With r²SCAN on r²SCAN+rVV10 geometries, we obtain for a C atom (in C9H24HfN3; bonded to 2 H, N and C; one of 3 alike) of reacted Hf(NEtMe)4 (split into C9H24HfN3 (on Mo and O) and C3H8N (on Mo)) on Mo(110), with half a layer of O in threefold hollows (2×1) (coverage 0.55 per nm²) (remark: other products may be lower) a C Bader charge (ground state) of 0.40 e and a max–min spread in initial-state C 1s chemical shifts among like atoms of 0.19 eV.

Calculations on a C atom (in a molecule with no bond to the surface; bonded to 3 H and Si) of intact adsorbed SiHMe(OEt)2 on α-cristobalite SiO2(101) with 4.9 single silanols per nm² (coverage 0.61 per nm²) with r²SCAN on r²SCAN+rVV10 geometries yield a C Bader charge (ground state) of -0.78 e, a QTAIM charge of C in the presence of the core hole, including the hole's charge of -1.45 e and an extra electrons in the adsorbate's Bader volumes with the core hole relative to the ground state (overestimate of charge transfer) of 0.04.

With r²SCAN on r²SCAN+rVV10 geometries, we obtain for a C atom (bonded to 3 H and N; one of 8 alike) of intact adsorbed Hf(NMe2)4 on bare bixbyite In2O3(111) (coverage 0.56 per nm²) a C Bader charge (ground state) of 0.32 e, a QTAIM charge of C in the presence of the core hole, including the hole's charge of -0.78 e, an extra electrons in the adsorbate's Bader volumes with the core hole relative to the ground state (overestimate of charge transfer) of 0.14 and a max–min spread in initial-state C 1s chemical shifts among like atoms of 1.03 eV.

Calculations on a C atom (bonded to 2 H and 2 F) of intact adsorbed CH2F2 on clean α-Al2O3(0001) (coverage 0.73 × 10¹⁴ cm⁻²) with r²SCAN on r²SCAN+rVV10 geometries yield a C Bader charge (ground state) of 1.04 e.